We ran r²SCAN+rVV10 on MgInSb (Pnma, no. 62) and found that its mean on-site force constant Φ$_{ii}$ of Mg is 57 N/m, its mean on-site force constant Φ$_{ii}$ of In is 36 N/m and its mean on-site force constant Φ$_{ii}$ of Sb is 82 N/m.
We ran r²SCAN on orthorhombic ZrMo$_{2}$O$_{8}$ and found that its mean on-site force constant Φ$_{ii}$ of Zr is 321 N/m, its mean on-site force constant Φ$_{ii}$ of Mo is 953 N/m and its mean on-site force constant Φ$_{ii}$ of O is 260 N/m.
We ran r²SCAN on Ca3Ga3SbSi2O14 (P321) and found that its mean on-site force constant Φ$_{ii}$ of Ca is 104 N/m, its mean on-site force constant Φ$_{ii}$ of Ga is 376 N/m, its mean on-site force constant Φ$_{ii}$ of Sb is 643 N/m, its mean on-site force constant Φ$_{ii}$ of Si is 745 N/m and its mean on-site force constant Φ$_{ii}$ of O is 282 N/m.
When Ba3CoRu2O9 (Cmcm) is calculated with r²SCAN+U, the mean on-site force constant Φ$_{ii}$ of Ba is 90 N/m, the mean on-site force constant Φ$_{ii}$ of Co is 146 N/m, the mean on-site force constant Φ$_{ii}$ of Ru is 556 N/m and the mean on-site force constant Φ$_{ii}$ of O is 170 N/m.
We ran r²SCAN+U on MgNi$_{2}$O$_{3}$ (P-3m1, no. 164) and found that its mean on-site force constant Φ$_{ii}$ of Mg is 186 N/m, its mean on-site force constant Φ$_{ii}$ of Ni is 206 N/m and its mean on-site force constant Φ$_{ii}$ of O is 185 N/m.
When Ba$_{2}$Mn$_{3}$As$_{2}$O$_{2}$ (I4/mmm, no. 139) is calculated with r²SCAN, the mean on-site force constant Φ$_{ii}$ of Ba is 94 N/m, the mean on-site force constant Φ$_{ii}$ of Mn is 110 N/m, the mean on-site force constant Φ$_{ii}$ of As is 115 N/m and the mean on-site force constant Φ$_{ii}$ of O is 87 N/m.
When ZnCr2F12 (P-1) is calculated with r²SCAN+U+rVV10, the mean on-site force constant Φ$_{ii}$ of Zn is 163 N/m, the mean on-site force constant Φ$_{ii}$ of Cr is 689 N/m and the mean on-site force constant Φ$_{ii}$ of F is 165 N/m.
We ran r²SCAN+U on Bi$_{2}$NiGaO$_{6}$ (R3, no. 146) and found that its mean on-site force constant Φ$_{ii}$ of Bi is 197 N/m, its mean on-site force constant Φ$_{ii}$ of Ni is 185 N/m, its mean on-site force constant Φ$_{ii}$ of Ga is 238 N/m and its mean on-site force constant Φ$_{ii}$ of O is 151 N/m.
We ran r²SCAN+rVV10 on YInBr6 (C2) and found that its mean on-site force constant Φ$_{ii}$ of Y is 136 N/m, its mean on-site force constant Φ$_{ii}$ of In is 128 N/m and its mean on-site force constant Φ$_{ii}$ of Br is 66 N/m.
When NbO$_{2}$ (P2$_{1}$/c, no. 14) is calculated with r²SCAN, the mean on-site force constant Φ$_{ii}$ of Nb is 355 N/m and the mean on-site force constant Φ$_{ii}$ of O is 198 N/m.
We ran r²SCAN on Cd$_{2}$(SeO$_{3}$)F$_{2}$ (Pnma, no. 62) and found that its mean on-site force constant Φ$_{ii}$ of Cd is 152 N/m, its mean on-site force constant Φ$_{ii}$ of Se is 543 N/m, its mean on-site force constant Φ$_{ii}$ of O is 221 N/m and its mean on-site force constant Φ$_{ii}$ of F is 86 N/m.
When LaIr$_{2}$B$_{2}$ (Fddd, no. 70) is calculated with r²SCAN, the mean on-site force constant Φ$_{ii}$ of La is 95 N/m, the mean on-site force constant Φ$_{ii}$ of Ir is 279 N/m and the mean on-site force constant Φ$_{ii}$ of B is 180 N/m.